DFT results

According to PBE, GaY4N5 in R3m, No. 160 (remark: doubtful) has a mh* (harmonic average over directions) of 6.022 m_0. According to r2SCAN, ordered WS0.25Se1.75 in P3m1, No. 156 ((0001) biaxial strain, ε = +2.4%) has a mh* (harmonic average over directions) of 0.773 m_0.